First-principles data

Formula & Symmetry & Case & Method & Remark & Result & measured \\
\hline
B3N2P & Fmm2 & at 1 GPa & HSE06+D3(BJ) & - & computed smallest direct gap 1.397 eV; median energy of the optical transitions 6.125 eV & - \\
S2 Sn1 & Fd-3m & +1.2% shear strain between [001] and [110] & DD-r2SCANH & - & computed smallest direct gap 2.480 eV & unstrained S2 Sn1 (CdI2 type, P-3m1): smallest direct gap 2.88 eV (single crystal, forbidden direct transitions, optical absorption) \\
Cd1 Co6 Li2 Si3 & Cmmm & on the lattice of Co6Zn2CdSi3 & r²SCAN & doubtful: the cells may be in different spin or electronic states, so their differences needn't come from the stated change & density of states within about 0.4 eV of the Fermi level 0.563 states/eV per atom & - \\
Co1 Cr2 Ge1 & P4/mmm & - & r²SCAN & - & lowest optical phonon at the zone centre (negative if imaginary) 130.2 cm⁻¹ & - \\